Simulation summary

Crystal, Symmetry, Method, Valence-band spin splitting [meV], Valence-band linear Rashba/Dresselhaus spin-splitting coefficient [eV Å], Spin splitting of the conduction band [meV], Conduction-band spin-splitting constant α [eV Å]
rhombohedral Rb2Ba(SeO3)2, R-3m, r²SCAN + SOC, 0.00, 0.00, 0.00, 0.00